At the Boltzmann equation in r2SCAN level, Ba4In6O13 [Iba2, #45] shows a fraction of the phonon thermal conductivity carried by interband tunneling at 300 K (r2SCAN BTE) of 38.22 %, a mean relative phonon linewidth at 300 K (r2SCAN) of 4.2 % and an average lattice thermal conductivity at 300 K from the Boltzmann transport equation with r2SCAN of 1.62 W m-1 K-1.